| Crystal | Space group | Theory | Result |
|---|---|---|---|
| K2Pt | P63/mmc | HSE06 | calculated band gap 1.74 eV |
| monoclinic F4 Mo1 Na1 | #13 | PBE | density 4.03 g/cm³; energy above competing phases 61 meV/atom; cohesive energy 4.45 eV/atom |
| monoclinic Br1 Cl2 Si1 | #12 | r2SCAN+D4 | volume 31.0 Å³/atom |
| monoclinic Na<sub>2</sub>HfO<sub>3</sub> (sodium hafnate) | #12 | HSE06 | volume 12.3 Å³/atom |
| rhombohedral C2 Mg1 O6 Sr1 | #155 | HSE06 | formation energy -2.21 eV/atom |
| LiBeP | P4/nmm | LAK | calculated band gap 1.87 eV |
| monoclinic Ca1 Na1 O3 Sc1 | #12 | r2SCAN | energy above competing phases 19 meV/atom |
| orthorhombic cadmium diphosphide | - | r2SCAN | formation energy -0.20 eV/atom |
| rhombohedral WF<sub>3</sub> (tungsten(III) fluoride) | #167 | r2SCAN+U+rVV10 | largest atomic moment 1.50 μB; magnetisation 0.00 T; lead of parallel spins over the best other order -8 meV per magnetic atom |
| orthorhombic Na<sub>2</sub>TeO<sub>4</sub> (sodium tellurate(VI)) | #74 | HSE06 | magnetic moment 0.00 μB/atom |
| tetragonal Cs2 F6 Ge1 Rn1 | #139 | r2SCAN+rVV10 | magnetic moment 0.00 μB/atom |
| monoclinic Be2 Cs1 K1 O3 | #12 | diffusion Monte Carlo on cohesion (with LDA's fixed nodes, against r2SCAN+rVV10) | correction by diffusion Monte Carlo to the cohesive energy -0.18 eV per atom |
| orthorhombic Gd1 Li1 Se4 Si1 | #62 | r2SCAN | formation energy -1.29 eV/atom |
| Mn2CuAu3Al2 | Pn-3m | PBE | largest atomic moment 3.72 μB; magnetisation 0.71 T; size of the spin polarisation at Fermi level 35 %; lead of parallel spins over the best other order 16 meV per magnetic atom |
| monoclinic B3 Ca1 Ge1 | #12 | PBE | density 3.59 g/cm³; cohesive energy 5.25 eV/atom; states at Fermi level 0.08 per eV per atom |
| KLaMgSb2 | P3m1 | r2SCAN | formation energy -0.86 eV/atom |
| tetragonal Ba3 Cr1 O5 | #140 | r2SCAN+U+rVV10 | formation energy -2.81 eV/atom |
| tetragonal Mn2 O1 Se1 | #115 | r2SCAN | density 4.96 g/cm³; cohesive energy 4.33 eV/atom |
| tetragonal Fe1 Ru1 Si1 Zn1 | #119 | r2SCAN | density 8.35 g/cm³; cohesive energy 4.46 eV/atom; states at Fermi level 0.59 per eV per atom |
| monoclinic Cl3 Ge1 H1 | #14 | PET-MAD, harmonic (on a structure that the potential relaxed and DFT didn't) | lowest optical phonon at Γ (negative if imaginary) by a learned potential 20 cm⁻¹; highest phonon at Γ without the LO shift by a learned potential 2197 cm⁻¹; lowest phonon among the waves that double the cell (negative if imaginary) by a learned potential 3 cm⁻¹; top of the phonon spectrum by a learned potential 2197 cm⁻¹ |
| trigonal Ba1 Ge2 S5 | #157 | r2SCANh | calculated band gap 2.61 eV |
| cubic Li4 S4 Ti1 | #215 | HSEsol | energy above competing phases 91 meV/atom |
| tetragonal Mo1 Ru1 Sn4 | #125 | r2SCAN | density 9.18 g/cm³; energy above competing phases 148 meV/atom; cohesive energy 4.11 eV/atom; states at Fermi level 0.77 per eV per atom |
| rhombohedral P<sub>4</sub>Se<sub>3</sub> (tetraphosphorus triselenide) | #146 | r2SCAN+rVV10 | calculated least direct gap 2.10 eV |